| compound | system | theory | remark | result |
|---|---|---|---|---|
| amorphous SiO2 with 4.1 OH per nm² | reaction Mo(CO)6 → Mo(CO)5* + CO at a full inhibitor layer of octylphosphonic acid (bound by OctPO3H2 + OH* → PC8H18O3* + H2O; 4.1 per nm²), less one molecule per cell,, 1.45 nm² cell | r²SCAN+rVV10 | an unconfirmed saddle; one patch of a glass that a learned potential made; the reference layer relaxed to a lower form; the slab has a lower form | reacting Mo-O distance at the transition state 2.89 Å; reacting Mo-C distance at the transition state 3.04 Å |
| amorphous HfO2 with 6.7 OH per nm² | reaction [C5H7O2]* + MoCl5 → Cl* + [C5H7O2]MoCl4* at a full inhibitor layer of acetylacetone (enol) (bound by Hacac + OH* → C5H7O2* + H2O; 3.3 per nm²), 1.19 nm² cell | r²SCAN+rVV10 | one patch of a glass that a learned potential made | reacting Mo-O distance at the transition state 2.08 Å; reacting Cl-Hf distance at the transition state 3.03 Å; reacting Mo-Cl distance at the transition state 3.38 Å |
| bare Mo(110) surface | reaction MoO2Cl2 → MoOCl2* + O* at a full inhibitor layer of (dimethylamino)dimethyl(octyl)silane (bound by SiMe2(nOct)(NMe2) → SiC12H28N* + ½ H2; 2.6 per nm²), 1.54 nm² cell | r²SCAN+rVV10 | - | reacting Mo-O distance at the transition state (shorter of two) 2.00 Å; reacting Mo-O distance at the transition state (longer of two) 3.13 Å |
| amorphous WO3 with 4.1 OH per nm² (a model of tungsten's native oxide) | reaction [C2H5O]* + MoCl5 → Cl* + [C2H5O]MoCl4 at a full inhibitor layer of ethanol (bound by EtOH + OH* → C2H5O* + H2O; 3.4 per nm²), 1.46 nm² cell | r²SCAN+rVV10 | an unconfirmed saddle; one patch of a glass that a learned potential made | reacting Mo-O distance at the transition state 2.65 Å; reacting Cl-W distance at the transition state 3.38 Å; reacting Mo-Cl distance at the transition state 2.33 Å; reacting O-W distance at the transition state 1.98 Å |
| bare Co(0001) surface | reaction [C4H7O]* + MoCl5 → Cl* + [C4H7O]MoCl4* at a full inhibitor layer of butanal (bound by butanal → C4H7O* + ½ H2; 6.1 per nm²), less one molecule per cell,, 1.47 nm² cell | r²SCAN+rVV10 | the reference layer relaxed to a lower form | reacting Mo-O distance at the transition state 2.07 Å; reacting Mo-Cl distance at the transition state 3.26 Å; reacting Cl-Co distance at the transition state 2.27 Å |
| a-Si3N4 surface bearing 4.3 NH2 groups and 4.3 NH groups per nm² | reaction [C8H18O3P]* + Mo(CO)6 → [C8H18O3P]Mo(CO)5* + CO at a full inhibitor layer of octylphosphonic acid (bound by OctPO3H2 + NH2* → PC8H18O3* + NH3; 4.3 per nm²), less one molecule per cell,, 1.16 nm² cell | r²SCAN+rVV10 | one patch of a glass that a learned potential made; the reference layer relaxed to a lower form; the slab has a lower form | reacting Mo-O distance at the transition state 3.00 Å; reacting Mo-C distance at the transition state 2.89 Å |
| OH-terminated a-MoO3 (4.1 OH/nm²) as a model for molybdenum native oxide | reaction MoCl5 → MoCl4* + Cl* at a full inhibitor layer of bis(dimethylamino)dimethylsilane (bound by SiMe2(NMe2)2 + H* → SiC4H12N* + C2H7N; 2.0 per nm²), 1.46 nm² cell | r²SCAN+rVV10 | an unconfirmed saddle; one patch of a glass that a learned potential made | reacting Mo-O distance at the transition state (shorter of two) 1.79 Å; reacting Mo-O distance at the transition state (longer of two) 2.01 Å; reacting Cl-Mo distance at the transition state (shorter of two) 2.46 Å; reacting Cl-Mo distance at the transition state (longer of two) 3.11 Å |